Calculated properties

With r²SCAN, we obtain for Mg2GaAsN4 (I-4) a K0 of 158 GPa.
Calculations on Zr3B4C (R-3m) with PBEsol yield a K0 of 244 GPa.
Calculations on Zr4Mo (I4/m) with PBEsol yield a K0 of 105 GPa.
Calculations on HgGaAlSiAs4 (P-421m) with r²SCAN+rVV10 yield a K0 of 74 GPa.
With r²SCAN, we obtain for Mg3Nb6O11 (P-3m1) a K0 of 197 GPa.
With r²SCAN+rVV10, we obtain for Ba4As2Se (I-42d) a K0 of 35 GPa.
With r²SCAN+rVV10, we obtain for WFeGe (F-43m) a K0 of 240 GPa.
With r²SCAN+rVV10, we obtain for BiSbPo (P3m1) a K0 of 38 GPa.